When a Mo atom (in ClMoO2; bonded to 2 O and Cl, and to O of the surface) of reacted MoO2Cl2 (split into ClMoO2 (on In and O) and Cl (on In)) on clean (111) facet of bixbyite-structured In2O3 (θ = 0.56 nm⁻²) is calculated with PBEsol ΔSCF on r2SCAN+rVV10 geometries (remark: its lab check passed, but had no case like this; its calibration, in a metal, may not carry over; other products may be lower; less sure, as electrons probably drifted into a level that the hole pulls down; functionals disagree widely; less sure for a transition metal in a compound), the Mo 3d5/2 core ionization energy (relative to the vacuum level of the surface with no adsorbate, calibrated using one experimental peak) is 237.26 eV.
We ran r2SCAN on r2SCAN+rVV10 geometries on a C atom (bonded to 3 H and N) of gaseous methyl isocyanide (CNMe) (molecule in isolation) and found that its ground-state q_Bader(C) is 0.44 e and its final-state Bader charge of C, including the core-hole charge is -0.67 e.
When the Si-H cleavage reaction between the OH⁻ anion and SiGe in aqueous media (cluster model: Si(GeH3)2(SiH3)-H) (microsolvated by 3 extra waters, 1 mol/L etchant, associative route) is calculated with LC-ωPBE-D3(BJ)/SMD//B3LYP-D4 (remark: this method missed its lab check), the activation free energy at 25 °C (largest rise from the reactants or any earlier minimum) is 88.4 kJ mol⁻¹ and the log10(k_Eyring/s⁻¹) per bond at 25 °C with 1 mol/L etchant is -2.7.
When Mo_Hf in HfN (Fm-3m) is calculated with RPBE on r2SCAN geometries (remark: not checked against measurements), the heat of solution of molybdenum (references: bulk Mo and bulk Hf) is 2.61 eV.
When an O atom (bonded to 3 In and 1 Zn; 3.65 Å from the defect) at interstitial H (charge -1; as a hydroxyl; nearest metals Zn at 2.2 Å, Zn at 2.4 Å, In at 2.6 Å, In at 2.6 Å and In at 2.7 Å) in a-InZnO (In:Zn = 1:1) is calculated with HSE06 on r2SCAN geometries (remark: such values missed their lab check; a learned potential made the glass; metals trap two of the electrons, and in HSE06 such forms are almost never as stable as charge +1; includes a lasting rearrangement of the glass; the sign means little, as η is near 1), the oxygen-17 quadrupolar coupling C_Q is -2.52 MHz.
We ran HSE06 hybrid DFT on Cl-decorated O vacancy near the interface of amorphous Al2O3 on amorphous InGaZnO4 (at a depth of 2.4 Å in amorphous InGaZnO4 from interface 1) (remark: one site in one model) and found that its total spin magnetic moment (q = +1) is 0.00 μ_B, its shortest bond length of the Cl atom, to Ga, charge state +1 is 2.279 Å and its Q(Cl) from IAO analysis, charge state +1 is -0.25 e.
When a vacancy of O in Si2N2O (Cmc21) (charge +1, spin 1/2, about Cs symmetry, nucleus: N with 3 Si at 1.70 to 1.75 Å, 1.7 Å from the atom with the most spin, mean of 2 alike) is calculated with HSE06 hybrid DFT (remark: this charge is never the stable one), the isotropic hyperfine parameter A_iso of ¹⁴N is 16.8 MHz, the dipolar hyperfine coupling T of ¹⁴N (A∥ = A_iso + 2T) is 2.62 MHz, the ¹⁴N NQCC is -2.27 MHz, the quadrupole asymmetry parameter is 0.27, the spin-up minus spin-down electron count in the atom's Voronoi cell is 0.051 electrons and the s-projected spin magnetization within the atom's PAW sphere is 0.006 electrons.
When the gas-phase reaction WO2(NMe2)2 → WO2H(NMe2) + MeN=CH2 is calculated with ωB97M(2)//PBE0-D3(BJ) (remark: not checked against measurements), the heat of reaction at 298 K (ΔH, negative if exothermic) is 174.0 kJ mol⁻¹.